Computed values

HSE06 hybrid DFT predicts that Zn replacing Ta in alpha-Ta$_{2}$C (1 in 18) has a density of states within about 0.4 eV of the Fermi energy of 0.207 states/eV per atom.
MACE-MPA-0 (machine-learned potential) gives Ga replacing Al in MgLa$_{3}$Al$_{2}$ (P4/mmm, No. 123) (1 in 8) a substitutional energy of -0.44 eV.
rev-vdW-DF2 predicts that Zr4AuIn3 (P4/mmm) has a density of states within about 0.4 eV of the Fermi energy of 0.677 states/eV per atom.
HSE06 hybrid DFT predicts that As replacing P in CaRh$_{2}$P$_{2}$ (I4/mmm, No. 139) (25% As) has a density of states within about 0.4 eV of the Fermi energy of 0.400 states/eV per atom.
PBEsol+DMFT predicts that the (100) surface of BaVN3 (Cmcm) (8.5 Å film) has a maximum PM-phase persistent d-shell moment of 0.859 Bohr magnetons and a max. instantaneous d moment of 1.782 Bohr magnetons.
r²SCAN+rVV10 gives In$_{2}$SSe$_{2}$ (C2/m, No. 12) an electron effective mass of 0.15 m_0.
r2SCAN meta-GGA predicts that the (100) surface of Cs2AgBiCl6 (I4/m) (7.5 Å film) has a calculated energy gap of 2.88 eV. In experiments on bulk Cs2AgBiCl6 (elpasolite (double perovskite), Fm-3m), the band gap is 2.77 eV (powder, indirect).
PET-OMAD-S (machine-learned potential) predicts that MgSc2Pt2 (P4/mbm) (remark: without LO-TO splitting) has a highest phonon wavenumber at q = 0 (without LO–TO splitting) of 281 cm^-1.